First-principles data

When BH* dissociation into B* and H* on O-covered Mo(110) (8.0 O atoms nm⁻²) (periodic surface cell of 1.12 square nanometres) is calculated with rev-vdW-DF2 (remark: not checked against measurements), the reaction energy relative to isolated adsorbed species, without coadsorbate interactions is 0.06 eV.
We ran optB88-vdW//rev-vdW-DF2 on the reaction Ru(chd)(CO)3* → Ru(chd)(CO)2* + CO* on Ru/Si-terminated CsCl-type RuSi(110) (chd: 1,3-cyclohexadiene) (remark: this method puts whole depositions too far uphill) and found that its reaction energy relative to isolated adsorbed species, without coadsorbate interactions is -2.24 eV.
We ran rev-vdW-DF2 on the reaction Cu(hfac)2* → Cu(CF3C(O)CC(CF3)O)(hfac)* + H* on Al-terminated θ-CuAl2(001) (hfac: hexafluoroacetylacetonate) (remark: this method puts whole depositions too far uphill) and found that its reaction energy relative to isolated adsorbed species, without coadsorbate interactions is 0.68 eV.
We ran rev-vdW-DF2 on the surface reaction cyclo[C(CH)CHCHCHCH](ads) → CHCHCHCHCCH(ads) on PtSi(011) with Si termination (b < a < c setting) (remark: not checked against measurements) and found that its reaction energy relative to isolated adsorbed species, without coadsorbate interactions is 0.41 eV.
We ran optB88-vdW//rev-vdW-DF2 on the dissociation of adsorbed MoH into adsorbed Mo and H on Si-terminated Mo3Si(110) (remark: this method puts whole depositions too far uphill) and found that its reaction energy relative to isolated adsorbed species, without coadsorbate interactions is 0.37 eV.
We ran rev-vdW-DF2//r2SCAN+rVV10 on the etch step (*Si)2SiF2 → the surface without it + SiF2(g) (SiF2 leaving; once the site has reacted with 1 F2) on Si(100)-(2×1), with one F on each dimer atom (1.18 nm² cell) (remark: r2SCAN+rVV10 missed its lab check on desorption) and found that its E_rxn to the isolated products is 2.65 eV and its desorption energy (E_des) of the gas-phase product is 0.42 eV.
When O atom transfer from adsorbed HCHO to the Si-terminated NiSi2(111) surface, leaving CH2* is calculated with optB88-vdW//rev-vdW-DF2 (remark: not checked against measurements), the reaction energy relative to isolated adsorbed species, without coadsorbate interactions is 0.09 eV.
We ran RPBE//rev-vdW-DF2 on the reaction SiN* → N* + Si* on Ru(0001) (remark: not checked against measurements) and found that its reaction energy relative to isolated adsorbed species, without coadsorbate interactions is -0.52 eV.
When the reaction Si-F + H2O → Si-OH + HF of one molecule with one Si-F bond in fluorinated silicate glass (SiOF) containing 7 at.% F (Si36F8O68 cell) (at one 1.59 Å Si–F bond selected for a low transition-state energy, attacked Si coordinated by 1 F and 3 O, leaving F by 1 Si) is calculated with rev-vdW-DF2 on r2SCAN+rVV10 geometries (remark: the same calculation in r2SCAN+rVV10 missed its lab check on reaction energies; the glass is a bond-switching model), the final-state energy relative to the free reactant molecule and pristine glass (by-product in the gas phase, negative if exoergic) is 0.26 eV.
We ran r2SCAN on r2SCAN+rVV10 geometries on the reaction Si-N + H2 → Si-H + H-N of one molecule with one Si-N bond in amorphous phase of Si2N2O (attack at Si 4-fold coordinated by N, leaving N 3-fold coordinated by Si at 89° and 156° to the reacting bond, one 1.88 Å bond chosen for low TS and product energies) (remark: the same calculation in r2SCAN+rVV10 missed its lab check on reaction energies; a learned potential made the glass) and found that its reaction energy ΔE referenced to the isolated molecule and the bare glass, negative if favorable is -0.65 eV.
We ran RPBE//r2SCAN+rVV10 on the reaction Al (adatom) + Si (top layer) → Al (top layer) + Si (adatom) (an adatom's exchange into the top layer) on clean Si(001)-2×1, strained by −1.5% in its plane (2.29 nm² cell) (remark: not checked against measurements) and found that its reaction energy is 0.43 eV and its reaction energy for forming the product at the most favourable site found is 0.17 eV.
When the etch step *TaBr3 + *Br → TaBr4(g) (the Ta is an adatom, and takes Br from the terrace) on Ta(110) with its terrace covered by 3.3 Br per nm² (in-plane supercell area: 1.23 nm2) is calculated with r2SCAN+rVV10 (remark: not checked against measurements; its electronic state is in doubt), the surface reaction energy before product desorption is 0.55 eV.